compound	symmetry	theory	result
tetragonal Fe₂NbIn	P4/mmm	DFT (r2SCAN)	Nb-4d N(E_F) per eV per Nb atom 0.67; Fe-3d N(E_F) per eV per Fe atom 0.48; In-5s N(E_F) per eV per In atom 0.018; In-5p N(E_F) per eV per In atom 0.11
InAlF4	I4/mcm	hybrid DFT (HSE06)	calculated electronic band gap 3.73 eV
tetragonal NiRh₈	I4/mmm	DFT (r2SCAN)	ΔE_f 0.03 eV atom⁻¹
rhombohedral Mn(H₂PO₂)₂	R3̄	DFT (r2SCAN)	ΔE_f -1.29 eV atom⁻¹
monoclinic ZrTi₂Te₄	C2/m	r2SCAN+rVV10	Zr-4d N(E_F) per eV per Zr atom 0.91; Ti-3d N(E_F) per eV per Ti atom 0.88; Te-5s N(E_F) per eV per Te atom 0.006; Te-5p N(E_F) per eV per Te atom 0.073
NiPtZn3Sn2	P63/mmc	DFT (r2SCAN)	interband ε_2 at 0.5 eV 54; interband ε_2 at 0.75 eV 23; interband ε_2 at 1 eV 13; interband ε_2 at 1.25 eV 16; interband ε_2 at 1.5 eV 25; interband ε_2 at 2 eV 19
orthorhombic HfCuGaAl	Pmmm	DFT (r2SCAN)	NN Cu–Al separation 2.78 angstrom; NN Hf–Ga separation 2.78 angstrom
orthorhombic Sr₃CaGe₂	Ibam	DFT (r2SCAN)	Ge quadrupolar coupling magnitude 6.93 MHz; highest nuclear quadrupole resonance frequency of germanium 1.15 MHz
La2ScTiO6	P21/c	r2SCAN+U	elastic constant C44 90.9 GPa; elastic constant C55 71.9 GPa; elastic constant C66 54.7 GPa; elastic constant C15 11.2 GPa; elastic constant C25 -16.1 GPa; elastic constant C35 4.4 GPa
orthorhombic Sc₄Se₃S	Cmmm	DFT (r2SCAN)	luminous transmittance of a 10 nm thick film 65 %; hyperbolic window width 0.00 eV; avg. Im ε_inter for λ from 800 to 2500 nm 23
GaSe2	P1	r2SCAN+rVV10	density of states effective mass of holes 8.8 m₀; effective valence band density of states (300 K) 6.5e+20 cm^-3; splitting of the top two valence bands 0.32 eV
orthorhombic Y₂CuGa₃	Fmmm	DFT (r2SCAN)	g(E_F) 0.47 per eV per atom
tetragonal LaEuH₅	I4₁md	DFT (r2SCAN)	La-5d N(E_F) per eV per La atom 0.12; La-4f N(E_F) per eV per La atom 0.014; Eu-5d N(E_F) per eV per Eu atom 0.069; Eu-4f N(E_F) per eV per Eu atom 2.42; H-1s N(E_F) per eV per H atom 0.009
monoclinic Hf₂V₂O₈(SO₄)	Cc	DFT (r2SCAN)	electron band mass 2.00 m₀
tetragonal Cd₂UF₈	I4̄2m	r2SCAN+U shifted to the HSE06 gap	direct absorption onset at α = 1 μm⁻¹ 5.84 eV; calculated onset energy in excess of the band gap E_g 2.54 eV; direct absorption onset at α = 10 μm⁻¹ 7.16 eV; α at 589 nm (direct transitions only) 0.00 per μm; ideal PCE at 0.5 μm absorber thickness (direct transitions only) 0.4 %
tetragonal Ni₅GeSb	P4/mmm	DFT (r2SCAN)	Bader volume averaged over Ni sites 11.6 Å3; Bader volume averaged over Ge sites 12.5 Å3; Bader volume averaged over Sb sites 20.0 Å3